DFT results

| Compound | Space group | System | Functional | Remark | Result |
|---|---|---|---|---|---|
| hydroxylated (1̄11)-oriented monoclinic HfO₂ surface with 2.3 × 10¹⁴ terminal and 2.3 × 10¹⁴ bridging OH per cm² | - | band of the antisymmetric C-H stretch of CH2 bonded to two C (one mode per cell) at the reacting site after the step O-H* + Ru(EtCp)(dmpd) → O-Ru(EtCp)* + Hdmpd (dmpd = 2,4-dimethylpentadienyl), 1.3 nm² supercell | PBEsol | the product may have lower forms | average interatomic distance in the bonds that stretch 1.106 Å |
| A-lanthanum oxide | - | Ga_La defect, atoms exchanged with reservoirs of the pure elements | HSE06 | a hybrid suits this metal reservoir poorly; not checked against measurements | ΔHf (EF = E_VBM + Eg/2) 4.59 eV; energetically most favorable charge state, Fermi level halfway between VBM and CBM 0.00 e; formation energy (charge +3, Fermi level at VBM) 1.93 eV; formation energy (charge +2, Fermi level at VBM) 2.41 eV; formation energy (charge 0, Fermi level at VBM) 4.59 eV; formation energy (charge -2, Fermi level at VBM) 12.68 eV |
| extra Ga atom at an interstitial site near the amorphous Al₂O₃/amorphous InGaZn₄O₇ interface | - | 0.2 Å into the amorphous Al2O3 from interface 1, bonded to 4 O at charge +3, bonded to 3 O + 2 Zn at charge +1, Fermi level at the VBM of amorphous InGaZn4O7, against α-Ga | HSE06 | one site in one model; not converged with the cell's size; a hybrid's energy for a metal is a doubtful reference; not checked against measurements | E^f (q = +2) -3.46 eV |
| amorphous GaZnO_x (Ga/Zn = 2/1) | - | Zn atom (bonded to 4 O; 2.42 Å from the defect) at interstitial H (charge +1; as a hydroxyl; nearest metals Zn at 2.4 Å, Ga at 2.5 Å, Ga at 2.8 Å, Ga at 2.8 Å and Ga at 2.9 Å) | HSE06 on r2SCAN geometries | such values missed their lab check; a learned potential made the glass; includes a lasting rearrangement of the glass | ⁶⁷Zn quadrupole coupling constant (C_Q) -26.5 MHz |
| Ar at the (10-12)[1-210] symmetric tilt grain boundary in hcp Ru | - | one solute atom per 0.69 nm² | r²SCAN | this method missed its lab check | min E_seg vs. substitutional solute in bulk Ru (E_seg < 0: segregation favored) -1.56 eV |
| Al2SbAs | P-4m2 | interstitial Ru, an ordered alloy | HSE06 | a lower state may be missing; this method missed its lab check on levels | emission FWHM at 300 K for hole capture in charge state 0 0.22 eV |
| beta-Ga2O3 | C2/m | Ca on Ga's site next to F on O's site, charge +1, spin 1/2, on the O site with 3 Ga at a mean 1.91 Å and the Ga site with 6 O at a mean 2.00 Å, about C1 symmetry | PBEsol on HSE06 geometries | - | total spin-up minus spin-down population of the Ca atoms 0.00 electrons; total spin-up minus spin-down population of the F atoms 0.00 electrons; total spin-up minus spin-down population of the Ga atoms -0.01 electrons; total spin-up minus spin-down population of the O atoms 1.02 electrons |
| Ta | Im-3m | interstitial B, under 1 bar each of B2H6 and H2, if no compound forms | PBEsol on rescaled r2SCAN geometries | the same calculation in r2SCAN missed its lab check on heats of solution; beyond the dilute limit, so only a formal value | log₁₀ ceq (dissolved B atoms per host atom, T = 100 °C) 4.3; log₁₀ ceq (dissolved B atoms per host atom, T = 400 °C) 4.8; log₁₀ ceq (dissolved B atoms per host atom, T = 800 °C) 5.2 |
| aqueous-phase reaction H₃PO₄ + Al(OH)₂(OAlCl₂(H₂O))(H₂O) -> P(O)(OH)₂(OAlCl₂(H₂O)) + Al(OH)₃(H₂O) | - | 1 molar in pure water, molecules treated as undissociated, explicit solvent omitted | LC-ωPBE-D3(BJ)/SMD//B3LYP-D4 | checked against only a few measurements | ΔrG(25 °C) 8.3 kJ mol⁻¹ |
| Ge DB with Ge_2O backbonding near the Al₂O₃/Ge(001) interface | - | 0.3 Å into the Ge from interface 2, the lower (001) face of Ge against Al2O3, total charge 0, reaction: Ge• + HF → Ge-F + H | LC-ωPBE | one path at one site in one model; not checked against measurements | energy of the separated products relative to the separated reactants 1.43 eV |
| free-standing h-BN monolayer with an Ge adatom | - | - | rev-vdW-DF2 | the conduction band edge is a weakly bound state; such values missed their lab check | Ec − ε(2+/+) 6.24 eV; Ec − ε(+/0) 3.78 eV; Ec − ε(0/-) 0.19 eV |
| amorphous InZnO_x (In/Zn = 5/1) | - | O atom (bonded to 4 In; 3.54 Å from the defect) at an O vacancy (charge +2; the missing O was bonded to 4 In; nearest metals In at 2.3 Å, In at 2.7 Å, In at 2.7 Å, In at 2.9 Å and In at 3.5 Å) | LAK on r2SCAN geometries | such values missed their lab check; a learned potential made the glass; includes a lasting rearrangement of the glass | ¹⁷O C_Q -1.43 MHz |